Simulation summary

formula & case & functional & remark & result \\
\hline
amorphous In-Ga oxide (In:Ga = 1:5) & O atom (bonded to 3 Ga; 2.05 Å from the defect) at an O vacancy with two H 3.9 and 4.1 Å away (charge 0; as two H on metals; the missing O was bonded to 3 Ga; the metals nearest to the vacant site are Ga at 2.1 Å, Ga at 2.1 Å, Ga at 2.8 Å, Ga at 2.9 Å and Ga at 2.9 Å) & DFT (r2SCAN) & such values missed their lab check; a learned potential made the glass; includes a lasting rearrangement of the glass & ¹⁷O NMR quadrupolar coupling parameter C_Q 6.32 MHz; asymmetry parameter of the nuclear quadrupole interaction 0.45 \\
amorphous indium gallium zinc oxide with an atomic ratio of In:Ga:Zn = 1:2:1 & O atom (bonded to 1 In and 2 Ga at 1.82 to 2.32 Å), quenched structure 7, no defects & DFT (r2SCAN) & such values missed their lab check; a learned potential made the glass & ¹⁷O NMR quadrupolar coupling parameter C_Q 5.74 MHz; asymmetry parameter of the nuclear quadrupole interaction 0.59 \\
amorphous Ga-Zn-O with Ga:Zn = 1:1 & O atom (bonded to 1 Ga and 3 Zn; 3.71 Å from the defect) at an O vacancy holding two H (charge 0; as two H on metals; the missing O was bonded to 2 Ga and 1 Zn; nearest metals Ga at 1.7 Å, Ga at 2.0 Å, Zn at 2.4 Å, Zn at 3.0 Å and Zn at 3.3 Å) & DFT (r2SCAN) & such values missed their lab check; a learned potential made the glass & ¹⁷O NMR quadrupolar coupling parameter C_Q -3.11 MHz; asymmetry parameter of the nuclear quadrupole interaction 0.23 \\
amorphous Ga-Zn oxide (Ga:Zn = 5:1) & O atom (bonded to 3 Ga at 1.84 to 1.88 Å), defect-free, quenched sample 7 & HSE06 on r2SCAN geometries & such values missed their lab check; a learned potential made the glass & ¹⁷O NMR quadrupolar coupling parameter C_Q 5.67 MHz \\
amorphous In-Ga-O with In:Ga = 1:2 & O atom (bonded to 3 In and 1 Ga; 3.09 Å from the defect) at an O vacancy (charge 0; the missing O was bonded to 1 In and 2 Ga; nearest metals Ga at 1.7 Å, In at 1.8 Å, Ga at 2.4 Å, Ga at 3.4 Å and Ga at 3.4 Å) & DFT (r2SCAN) & such values missed their lab check; a learned potential made the glass; it may ionize in a larger cell & ¹⁷O NMR quadrupolar coupling parameter C_Q -2.84 MHz; asymmetry parameter of the nuclear quadrupole interaction 0.45 \\
amorphous indium gallium zinc oxide with an atomic ratio of In:Ga:Zn = 3:2:1 & O atom (bonded to 1 In, 1 Ga and 2 Zn; 3.21 Å from the defect) at interstitial H (charge -1; as a hydroxyl; nearest metals Zn at 2.4 Å, Zn at 2.6 Å, Ga at 2.7 Å, In at 2.7 Å and In at 3.0 Å) & LAK on r2SCAN geometries & such values missed their lab check; a learned potential made the glass; metals trap two of the electrons, and in HSE06 such forms are almost never as stable as charge +1; includes a lasting rearrangement of the glass & ¹⁷O NMR quadrupolar coupling parameter C_Q -3.92 MHz \\
amorphous Ga-Zn oxide (Ga:Zn = 2:1) & O atom (bonded to 2 Ga and 1 Zn; 2.80 Å from the defect) at interstitial H (charge -1; as H on metal; nearest metals Ga at 1.6 Å, Ga at 2.5 Å, Ga at 2.9 Å, Ga at 3.0 Å and Ga at 3.2 Å) & LAK on r2SCAN geometries & such values missed their lab check; a learned potential made the glass; usually not the lowest form at this charge & ¹⁷O NMR quadrupolar coupling parameter C_Q 5.55 MHz \\
amorphous indium gallium zinc oxide with an atomic ratio of In:Ga:Zn = 2:3:1 & O atom (bonded to 1 In, 2 Ga and 1 Zn at 1.91 to 2.34 Å), quenched structure 8, no defects & DFT (r2SCAN) & such values missed their lab check; a learned potential made the glass; the sign means little, as η is near 1 & ¹⁷O NMR quadrupolar coupling parameter C_Q -1.93 MHz; asymmetry parameter of the nuclear quadrupole interaction 0.97 \\
amorphous In-Zn-O with In:Zn = 1:2 & O atom (neighbours In at 2.19 Å (which has 6 O), In at 2.19 Å (6 O), In at 2.26 Å (6 O), In at 2.39 Å (6 O); 2.49 Å from the defect) at interstitial H (charge -1; as H on metal; nearest metals Zn at 1.6 Å, In at 1.9 Å, Zn at 2.1 Å, Zn at 2.6 Å and Zn at 3.2 Å) & LAK on r2SCAN geometries & such values missed their lab check; a learned potential made the glass; usually not the lowest form at this charge & ¹⁷O NMR quadrupolar coupling parameter C_Q 2.68 MHz; asymmetry parameter of the nuclear quadrupole interaction 0.47 \\
amorphous In-Ga oxide (In:Ga = 2:1) & O atom (bonded to 3 In and 1 Ga; 2.56 Å from the defect) at an O vacancy (charge 0; the missing O was bonded to 4 In; nearest metals In at 1.8 Å, In at 1.9 Å, In at 2.4 Å, In at 2.5 Å and Ga at 3.5 Å) & LAK on r2SCAN geometries & such values missed their lab check; a learned potential made the glass & ¹⁷O NMR quadrupolar coupling parameter C_Q 2.37 MHz \\
amorphous In-Zn oxide (In:Zn = 5:1) & O atom (bonded to 4 In; 3.10 Å from the defect) at interstitial H (charge -1; as a hydroxyl; nearest metals Zn at 2.2 Å, In at 2.3 Å, In at 2.6 Å, In at 2.8 Å and In at 3.4 Å) & DFT (r2SCAN) & such values missed their lab check; a learned potential made the glass; it may ionize in a larger cell; metals trap two of the electrons, and in HSE06 such forms are almost never as stable as charge +1 & ¹⁷O NMR quadrupolar coupling parameter C_Q 1.96 MHz; asymmetry parameter of the nuclear quadrupole interaction 0.45 \\
amorphous In-Ga-Zn oxide (In:Ga:Zn = 4:1:1) & O atom (bonded to 2 In and 2 Ga; 2.45 Å from the defect) at an O vacancy with one H 4.1 Å away (charge -1; as H on metal; the missing O was bonded to 3 In and 1 Ga; the metals nearest to the vacant site are In at 1.6 Å, In at 1.7 Å, In at 2.5 Å, In at 3.3 Å and In at 3.4 Å) & DFT (r2SCAN) & such values missed their lab check; a learned potential made the glass; it may ionize in a larger cell; metals trap two of the electrons, and in HSE06 such forms are almost never as stable as charge +1 & ¹⁷O NMR quadrupolar coupling parameter C_Q -2.20 MHz; asymmetry parameter of the nuclear quadrupole interaction 0.37 \\
a-InGaZnO₄ obtained at a quenching rate of 3 K ps⁻¹ & O atom (bonded to 1 In and 2 Ga; 1.99 Å from the defect) at an O vacancy (charge +2; the missing O was bonded to 2 In and 1 Ga; nearest metals Ga at 2.3 Å, In at 2.5 Å, Zn at 2.6 Å, In at 2.9 Å and Zn at 3.2 Å) & DFT (r2SCAN) & such values missed their lab check; a learned potential made the glass; includes a lasting rearrangement of the glass & ¹⁷O NMR quadrupolar coupling parameter C_Q 4.43 MHz; asymmetry parameter of the nuclear quadrupole interaction 0.25 \\
amorphous Ga₂O₃ (a-Ga₂O₃) & O atom (of a hydroxyl; neighbours Ga at 1.96 Å (which has 5 O), Ga at 2.05 Å (6 O), Ga at 2.14 Å (5 O); H at 0.992 Å; 0.99 Å from the defect) at interstitial H (charge +1; as a hydroxyl; nearest metals Ga at 2.4 Å, Ga at 2.4 Å, Ga at 2.5 Å, Ga at 2.5 Å and Ga at 2.6 Å) & LAK on r2SCAN geometries & such values missed their lab check; a learned potential made the glass & ¹⁷O NMR quadrupolar coupling parameter C_Q -4.56 MHz; asymmetry parameter of the nuclear quadrupole interaction 0.49 \\
amorphous indium gallium zinc oxide with an atomic ratio of In:Ga:Zn = 5:1:6 & O atom (bonded to 3 In and 1 Zn; 3.41 Å from the defect) at interstitial H (charge -1; as H on metal; nearest metals In at 1.8 Å, In at 1.9 Å, In at 2.8 Å, Ga at 3.1 Å and In at 3.5 Å) & LAK on r2SCAN geometries & such values missed their lab check; a learned potential made the glass; usually not the lowest form at this charge; includes a lasting rearrangement of the glass & ¹⁷O NMR quadrupolar coupling parameter C_Q -1.99 MHz \\
amorphous indium gallium zinc oxide with an atomic ratio of In:Ga:Zn = 3:1:1 & O atom (of a hydroxyl; neighbours Zn at 1.98 Å (which has 4 O), In at 2.10 Å (5 O); H at 0.973 Å; 0.97 Å from the defect) at interstitial H (charge +1; as a hydroxyl; nearest metals Zn at 2.4 Å, In at 2.6 Å, In at 2.7 Å, In at 2.8 Å and In at 3.4 Å) & LAK on r2SCAN geometries & such values missed their lab check; a learned potential made the glass; the sign means little, as η is near 1 & ¹⁷O NMR quadrupolar coupling parameter C_Q -6.19 MHz; asymmetry parameter of the nuclear quadrupole interaction 0.90 \\